DFT results

When Cu_Zr in HfZrO4 (P-1, triclinic) (ordered alloy) is calculated with HSE06 (remark: the carriers may be the host's own; a charge may not be stable; a further charge may be stable; this method missed its lab check), the maximum stable charge state is 3 e.
When Li_Zr in m-ZrO2 is calculated with DD-RSH-CAM (remark: a further charge may be stable), the maximum stable charge state is 1 e and the lowest stable charge state q is -3 e.
When Ta_Mo in 2H-MoTe2 (P6_3/mmc, hexagonal) is calculated with HSE06 (remark: this method missed its lab check), the maximum stable charge state is 0.00 e and the lowest stable charge state q is -1 e.
We ran r²SCAN with HSE06 band edges on Mg_i in ZnSe (remark: a further charge may be stable; a lower state may be missing) and found that its maximum stable charge state is 2 e and its lowest stable charge state q is 0.00 e.
We ran HSE06 on Cl_i in Si (remark: a lower state may be missing; this method missed its lab check) and found that its maximum stable charge state is 1 e and its lowest stable charge state q is 0.00 e.
When Pd_Al in AlN is calculated with DD-RSH-CAM, the maximum stable charge state is 2 e and the lowest stable charge state q is -3 e.
When Cl_Se in cristobalite-like GeSe2 (I-42d, tetragonal) is calculated with DD-RSH-CAM (remark: this method missed its lab check), the maximum stable charge state is 1 e and the lowest stable charge state q is -1 e.
When Zn_i in InAs is calculated with DD-RSH-CAM (remark: a lower state may be missing; this method missed its lab check), the maximum stable charge state is 2 e and the lowest stable charge state q is 0.00 e.